Computed values

| compound | space group | method | result |
|---|---|---|---|
| PdCo<sub>4</sub> | No. 12 | DFT (r2SCAN) | magnetic moment 1.55 μ_B/atom |
| Fe<sub>2</sub>Sb<sub>2</sub>PS | No. 6 | DFT (LDA) | volume 15.9 Å³ per atom |